Simulation summary

Q: What does B3LYP-D4/C-PCM give for the first transition state for cleavage of the Ti–O bond in the TiO$_{2}$ cluster model Ti(OH)$_{2}$F-OTi(OH)$_{3}$ by HF$_{2}$⁻ in aqueous solution (3 further explicit waters, etchant at 1 mol/L, a path on which the metal first binds the new group; at this point: Ti-F forms)?
A: The Ti–O(leaving group) distance is 1.758 Å, the imag. freq. (abs. value) is 75 cm^-1, the titanium–fluorine separation along the forming bond is 2.862 Å and the entering group–reaction centre–leaving group angle is 76 °.